Computed values

## gaseous AlCl3(PH3), name: trichloro(phosphine)aluminium
binary-encounter-Bethe (BEB) theory on G0W0 levels//ωB97X-D3(BJ) results
remark: not checked against measurements
electron energy at the peak of the ionisation cross section: 65 eV

## gaseous SiCl3(NH3), name: amminetrichlorosilicon
binary-encounter-Bethe (BEB) theory on G0W0 levels//ωB97X-D3(BJ) results
remark: not checked against measurements
electron energy at the peak of the ionisation cross section: 66 eV

## gaseous PH2(OEt), name: ethoxyphosphine
binary-encounter-Bethe (BEB) theory on G0W0 levels//ωB97X-D3(BJ) results
remark: not checked against measurements
electron energy at the peak of the ionisation cross section: 74 eV

## gaseous SiHCl3, name: trichlorosilane (TCS)
binary-encounter-Bethe (BEB) theory on G0W0 levels//ωB97X-D3(BJ) results
remark: not checked against measurements
electron energy at the peak of the ionisation cross section: 68 eV

## gaseous GeH2(OH2), name: aquadihydridogermanium
binary-encounter-Bethe (BEB) theory on G0W0 levels//ωB97X-D3(BJ) results
remark: not checked against measurements
electron energy at the peak of the ionisation cross section: 60 eV

## gaseous S(NEt2)2, name: bis(diethylamido)sulfur
binary-encounter-Bethe (BEB) theory on Hartree-Fock orbitals with an ωB97M-V threshold results
remark: not checked against measurements
electron energy at the peak of the ionisation cross section: 75 eV

## gaseous SeO2(OH)2, name: dihydroxodioxoselenium
binary-encounter-Bethe (BEB) theory on G0W0 levels//ωB97X-D3(BJ) results
remark: not checked against measurements
electron energy at the peak of the ionisation cross section: 94 eV

## gaseous BMe3(SMe2), name: (dimethyl sulfide)trimethylboron
binary-encounter-Bethe (BEB) theory on Hartree-Fock orbitals with an ωB97M-V threshold results
remark: not checked against measurements
electron energy at the peak of the ionisation cross section: 72 eV

## gaseous MgH(OMe), name: hydrido(methoxo)magnesium
binary-encounter-Bethe (BEB) theory on G0W0 levels//ωB97X-D3(BJ) results
remark: not checked against measurements
electron energy at the peak of the ionisation cross section: 68 eV

## gaseous PhPO3H2, name: phenylphosphonic acid
binary-encounter-Bethe (BEB) theory on G0W0 levels//ωB97X-D3(BJ) results
remark: not checked against measurements
electron energy at the peak of the ionisation cross section: 80 eV

## gaseous P2, name: diphosphorus
binary-encounter-Bethe (BEB) theory on G0W0 levels//ωB97X-D3(BJ) results
remark: not checked against measurements
electron energy at the peak of the ionisation cross section: 54 eV

## gaseous CoI, name: cobalt monoiodide
binary-encounter-Bethe (BEB) theory on Hartree-Fock orbitals with an ωB97M-V threshold results
remark: not checked against measurements
electron energy at the peak of the ionisation cross section: 62 eV